Calculated properties

C20H8Cl2Mn2O8S2 [P-1] by r2SCAN+rVV10 -> G_VRH 5.56 GPa, Hill Young's modulus E_H 14.54 GPa, ν_VRH 0.307
monoclinic Co₂Mn₃ [C2/c, monoclinic] by BEEF-vdW (remark: doubtful: it includes the strain energy of another functional's geometry) -> ΔE_f 0.07 eV/atom
tetragonal PbNiFe₂ [P4/mmm, tetragonal] by LAK -> atomic volume 15.6 Å3/atom
monoclinic Sc₅RbTe₈ [C2/m, monoclinic], -2% uniaxial strain parallel to [100] by r2SCAN -> longest Rb bond length in the first coordination shell 4.200 Å, average strain perpendicular to the loading direction 0.537 %